Al₄CoCu₄Ni (space group Cm, monoclinic), +1% uniaxial deformation along [001], cell otherwise fixed by PET-OMat-S (machine-learned potential) -> energy difference ΔE with respect to the unstrained lattice 0.692 meV/atom, uniaxial normal stress (compression negative) 1.643 GPa
1T-hafnium(IV) selenide (space group P-3m1, trigonal), uniaxial strain ε = +1.5% along [0001] by DFT-LDA -> energy difference ΔE with respect to the unstrained lattice 0.365 meV/atom, uniaxial normal stress (compression negative) 0.655 GPa
YSc2Al2N5 (space group R3m), -3% biaxial strain in the (0001) plane by DFT (r2SCAN) -> energy difference ΔE with respect to the unstrained lattice 33.49 meV/atom, average of the two in-plane principal stresses (tension taken as positive) -17.09 GPa
tetragonal pentatungsten trisilicide, under biaxial strain of +1.6% in the (110) plane by SevenNet-l3i5 (machine-learned potential) -> energy difference ΔE with respect to the unstrained lattice 8.757 meV/atom, average of the two in-plane principal stresses (tension taken as positive) 5.884 GPa
Cu6InSn (space group P-6m2), -0.75% biaxial strain in the (0001) plane by PET-OMat-S (machine-learned potential) -> energy difference ΔE with respect to the unstrained lattice 0.872 meV/atom, average of the two in-plane principal stresses (tension taken as positive) -1.296 GPa
SrBiO3 (space group P21/c), -1.5% biaxial strain in the (010) plane by PET-OMAD-S (machine-learned potential) -> energy difference ΔE with respect to the unstrained lattice 3.971 meV/atom, average of the two in-plane principal stresses (tension taken as positive) -2.789 GPa
Co₆FeGa₃ (space group P2₁/m, monoclinic), uniaxial strain ε = -1.5% along [100] by MACE-MPA-0 (machine-learned potential) -> energy difference ΔE with respect to the unstrained lattice 1.867 meV/atom, uniaxial normal stress (compression negative) -3.373 GPa
NaGaCr2O8 (space group C2/m), +3.6% biaxial strain in the (100) plane, other dimensions held by DFT (r2SCAN) -> energy difference ΔE with respect to the unstrained lattice 12.88 meV/atom, average of the two in-plane principal stresses (tension taken as positive) 4.201 GPa
Br₂Cl₄Hf₃ (space group P3m1, trigonal), (0001) in-plane biaxial strain of -2.25%, no out-of-plane cell relaxation by rev-vdW-DF2 (remark: doubtful: two programs disagree under rev-vdW-DF2) -> energy difference ΔE with respect to the unstrained lattice 13.55 meV/atom
Ge₂Ir₂U (space group I4/mmm, tetragonal), (001) in-plane biaxial strain of +3%, no out-of-plane cell relaxation by CHGNet 0.3.0 (machine-learned potential) (remark: not the ground state) -> energy difference ΔE with respect to the unstrained lattice 25.41 meV/atom, average of the two in-plane principal stresses (tension taken as positive) 7.026 GPa
Au₄CoRu₄ (space group I4/mmm, tetragonal), under biaxial strain of -3.6% in the (100) plane by PET-OMat-S (machine-learned potential) -> energy difference ΔE with respect to the unstrained lattice 29.30 meV/atom, average of the two in-plane principal stresses (tension taken as positive) -7.697 GPa
AsLa₂O₈P (space group I-4, tetragonal), uniaxial strain ε = +2% along [100] by PET-OMAD-S (machine-learned potential) (remark: doubtful: the cells may differ in a second way, such as a distortion that only some of them made, so their differences needn't come from the stated change) -> energy difference ΔE with respect to the unstrained lattice -4.201 meV/atom, uniaxial normal stress (compression negative) 0.154 GPa